Computed values

## OH-terminated amorphous HfO2 (6.7 OH nm⁻²), reaction C6H6N* + H2O → aniline + OH* at a full inhibitor layer of aniline (bound by aniline + OH* → C6H6N* + H2O; 4.2 per nm²), slab cell with a surface area of 1.19 nm²
r2SCAN+rVV10 results
remark: this method missed its lab check on layers' densities and losses; one patch of a glass that a learned potential made
adsorbed-product state energy with respect to the isolated reactants: -0.67 eV
ΔE_r for non-interacting reactants going to non-interacting products: -0.20 eV
energy cost of desorbing the volatile by-product: 0.48 eV

## hydroxylated monoclinic ZrO2(-111) with 4.5 bridging OH nm⁻², reaction [C2H5O]* + MoCl5 → Cl* + [C2H5O]MoCl4 at a full inhibitor layer of ethanol (bound by EtOH + OH* → C2H5O* + H2O; 4.5 per nm²), less one molecule per cell,, slab cell with a surface area of 1.33 nm²
optB88-vdW//r2SCAN+rVV10 results
remark: not checked against measurements; in the adsorbed product the ligand only bridges to the surface
adsorbed-product state energy with respect to the isolated reactants: -2.06 eV

## clean TiN(100), reaction MoO2Cl2 → MoO2Cl* + Cl* at a full inhibitor layer of octylphosphonic acid (bound by OctPO3H2 → PC8H18O3* + ½ H2; 5.0 per nm²), slab cell with a surface area of 1.78 nm²
r2SCAN+rVV10 results
remark: not checked against measurements
adsorbed-product state energy with respect to the isolated reactants: -0.07 eV

## amorphous MoO3 with 4.1 OH/nm² (model of the native oxide on Mo), reaction [C2H3O2]* + MoO2Cl2 → Cl* + [C2H3O2]MoO2Cl* at a full inhibitor layer of acetic acid (bound by AcOH + OH* → C2H3O2* + H2O; 4.1 per nm²), slab cell with a surface area of 1.46 nm²
ωB97M-V//r2SCAN+rVV10 results
remark: not checked against measurements; one patch of a glass that a learned potential made; the reference layer relaxed to a lower form
adsorbed-product state energy with respect to the isolated reactants: -0.98 eV

## Cu(111) (clean surface), reaction Ru(EtCp)2 → C14H17Ru* + H* (by C-H scission; Ru(EtCp)2 = bis(ethylcyclopentadienyl)ruthenium) at a full inhibitor layer of (dimethylamino)dimethyl(octyl)silane (bound by SiMe2(nOct)(NMe2) → SiC12H28N* + ½ H2; 1.3 per nm²), slab cell with a surface area of 1.48 nm²
rev-vdW-DF2//r2SCAN+rVV10 results
remark: not checked against measurements; the inhibitors move aside, over an unknown barrier
adsorbed-product state energy with respect to the isolated reactants: 0.31 eV

## Ru(0001) (clean surface), reaction Co(CO)3(NO) → Co(CO)3* + NO* at a full inhibitor layer of (dimethylamino)trimethylsilane (bound by SiMe3(NMe2) → SiC5H14N* + ½ H2; 1.9 per nm²), slab cell with a surface area of 1.57 nm²
optB88-vdW//r2SCAN+rVV10 results
remark: not checked against measurements; the inhibitors move aside, over an unknown barrier
adsorbed-product state energy with respect to the isolated reactants: -3.11 eV

## W(110) (clean surface), reaction C2H5S2* → C2H5S* + S* at a full inhibitor layer of 1,2-ethanedithiol (bound by ethanedithiol → C2H5S2* + ½ H2; 3.4 per nm²), slab cell with a surface area of 1.48 nm²
optB88-vdW//r2SCAN+rVV10 results
remark: r2SCAN+rVV10 missed its lab check on layers' densities and losses; the products may lie far above their lowest places
reaction energy before product desorption: -0.71 eV

## Mo(110) (clean surface), reaction [O]* + MoO2Cl2 → Cl* + [O]MoO2Cl* at a full inhibitor layer of CF3COOH (bound by CF3COOH → C2OF3* + O* + ½ H2; 3.9 per nm²), slab cell with a surface area of 1.54 nm²
optB88-vdW//r2SCAN+rVV10 results
remark: not checked against measurements; what leaves is a radical
ΔE_r for non-interacting reactants going to non-interacting products: 3.49 eV

## H-capped germanium (100)-(2×1) surface, one H on each atom of the dimers, reaction Ge-H* + MoOCl4 → Ge-MoOCl3* + HCl, slab cell with a surface area of 1.28 nm²
optB88-vdW//r2SCAN+rVV10 results
remark: not checked against measurements
adsorbed-product state energy with respect to the isolated reactants: -0.64 eV
ΔE_r for non-interacting reactants going to non-interacting products: -0.37 eV
energy cost of desorbing the volatile by-product: 0.27 eV

## GaN(0001) with every outermost Ga atom capped, 75% by OH and 25% by H2O, reaction O-H* + Hf(NMe2)4 → O-Hf(NMe2)3* + HNMe2 (with further changes of bonds; Hf(NMe2)4 = tetrakis(dimethylamido)hafnium), slab cell with a surface area of 1.05 nm²
rev-vdW-DF2//r2SCAN+rVV10 results
remark: not checked against measurements; other bonds change too; the gaseous product is hardly bound there; the polar slab has an unscreened field; the slab has a lower form
adsorbed-product state energy with respect to the isolated reactants: -2.05 eV

## OH-terminated amorphous SiO2 (4.1 OH nm⁻²), reaction O-H* + ZrCp(NMe2)3 → O-Zr(C5H5)(NMe2)2* + HNMe2 (ZrCp(NMe2)3 = (cyclopentadienyl)tris(dimethylamido)zirconium) at a full inhibitor layer of (dimethylamino)trimethylsilane (bound by SiMe3(NMe2) + H* → SiC3H9* + C2H7N; 2.8 per nm²), less one molecule per cell,, slab cell with a surface area of 1.45 nm²
HSE06-D3(BJ)//r2SCAN+rVV10 results
remark: not checked against measurements; one patch of a glass that a learned potential made; the slab has a lower form
adsorbed-product state energy with respect to the isolated reactants: -1.03 eV

## Si(100)-(2×1):NH2,H (one pair per dimer, NH2 confined to one side of the dimer row), reaction N-H* + RuCp2 → N-Ru(C5H5)* + CpH (RuCp2 = bis(cyclopentadienyl)ruthenium), slab cell with a surface area of 1.18 nm²
ωB97M-V//r2SCAN+rVV10 results
remark: not checked against measurements
adsorbed-product state energy with respect to the isolated reactants: 1.32 eV
ΔE_r for non-interacting reactants going to non-interacting products: 2.65 eV
E(separated products) − E(separated reactants), with the surface annealed: 1.88 eV
energy cost of desorbing the volatile by-product: 1.33 eV